Simulation summary

PBEsol+DMFT predicts that tetragonal Sc<sub>4</sub>ZrFe<sub>5</sub> in P4/mmm has a highest long-lived on-site d-electron moment in the paramagnetic (PM) phase of 1.427 μB, a largest instantaneous d-shell magnetic moment of 2.140 μB and a m*/m<sub>band</sub> of 2.225.

PBEsol+DMFT predicts that tetragonal Hf<sub>2</sub>Ir<sub>2</sub>Co<sub>2</sub>GaAl in P-4m2 (biaxial ε<sub>∥</sub> = -1.6%, (001) plane) has a highest long-lived on-site d-electron moment in the paramagnetic (PM) phase of 0.670 μB, a largest instantaneous d-shell magnetic moment of 1.504 μB and a m*/m<sub>band</sub> of 2.128.

PBEsol+DMFT predicts that Cs4CrSnBr12 in R-3m has a highest long-lived on-site d-electron moment in the paramagnetic (PM) phase of 2.353 μB and a largest instantaneous d-shell magnetic moment of 2.721 μB.

PBEsol+DMFT predicts that monoclinic Hf<sub>4</sub>ZrTi<sub>3</sub>O<sub>4</sub> in Cm (biaxial ε<sub>∥</sub> = -1.6%, (010) plane) has a highest long-lived on-site d-electron moment in the paramagnetic (PM) phase of 0.091 μB, a largest instantaneous d-shell magnetic moment of 1.548 μB and a m*/m<sub>band</sub> of 1.109.

PBEsol+DMFT gives trigonal TiVSn<sub>2</sub>S<sub>8</sub> in P-3m1 (biaxially strained by -3.6% in the (0001) plane, cell otherwise fixed) a highest long-lived on-site d-electron moment in the paramagnetic (PM) phase of 0.767 μB, a largest instantaneous d-shell magnetic moment of 1.894 μB and a m*/m<sub>band</sub> of 1.685.

PBEsol+DMFT predicts that Co3Cu3Sn2 in Pm has a highest long-lived on-site d-electron moment in the paramagnetic (PM) phase of 0.332 μB, a largest instantaneous d-shell magnetic moment of 1.411 μB and a m*/m<sub>band</sub> of 1.561.

PBEsol+DMFT gives NiBiNO in P4/nmm a highest long-lived on-site d-electron moment in the paramagnetic (PM) phase of 0.053 μB, a largest instantaneous d-shell magnetic moment of 1.054 μB and a m*/m<sub>band</sub> of 1.145.

PBEsol+DMFT predicts that NiAs-type vanadium(II) sulfide in P6<sub>3</sub>/mmc has a highest long-lived on-site d-electron moment in the paramagnetic (PM) phase of 0.496 μB, a largest instantaneous d-shell magnetic moment of 1.972 μB and a m*/m<sub>band</sub> of 1.528.

PBEsol+DMFT predicts that Pt4CoNi in P4/nmm has a highest long-lived on-site d-electron moment in the paramagnetic (PM) phase of 1.339 μB, a largest instantaneous d-shell magnetic moment of 1.806 μB and a m*/m<sub>band</sub> of 2.105.

PBEsol+DMFT gives tetragonal CrOF<sub>2</sub> in P4/mmm (remark: not the ground state) a highest long-lived on-site d-electron moment in the paramagnetic (PM) phase of 1.912 μB and a largest instantaneous d-shell magnetic moment of 2.320 μB.

PBEsol+DMFT predicts that monoclinic Rh<sub>3</sub>Co<sub>4</sub>Ni in Pm has a highest long-lived on-site d-electron moment in the paramagnetic (PM) phase of 0.907 μB, a largest instantaneous d-shell magnetic moment of 1.701 μB and a m*/m<sub>band</sub> of 2.076.

PBEsol+DMFT predicts that triclinic PdO<sub>2</sub>F<sub>5</sub> in P1 (+2.4% axial strain in the [001] direction) has a highest long-lived on-site d-electron moment in the paramagnetic (PM) phase of 0.037 μB, a largest instantaneous d-shell magnetic moment of 1.021 μB and a m*/m<sub>band</sub> of 1.003.

PBEsol+DMFT predicts that Ti2Co3Al3 in P4mm has a highest long-lived on-site d-electron moment in the paramagnetic (PM) phase of 0.150 μB, a largest instantaneous d-shell magnetic moment of 1.642 μB and a m*/m<sub>band</sub> of 1.296.

PBEsol+DMFT gives tetragonal Y<sub>2</sub>PdZn in P4/mmm a highest long-lived on-site d-electron moment in the paramagnetic (PM) phase of 0.000 μB, a largest instantaneous d-shell magnetic moment of 0.744 μB and a m*/m<sub>band</sub> of 1.003.

PBEsol+DMFT predicts that tetragonal Mn<sub>5</sub>Fe<sub>2</sub>Ni<sub>7</sub> in P4/mmm (biaxial ε<sub>∥</sub> = +1.2%, (001) plane) has a highest long-lived on-site d-electron moment in the paramagnetic (PM) phase of 3.576 μB and a largest instantaneous d-shell magnetic moment of 3.721 μB.

PBEsol+DMFT predicts that rhombohedral Co<sub>5</sub>Al<sub>2</sub> in R-3m has a highest long-lived on-site d-electron moment in the paramagnetic (PM) phase of 1.421 μB, a largest instantaneous d-shell magnetic moment of 1.788 μB and a m*/m<sub>band</sub> of 3.296.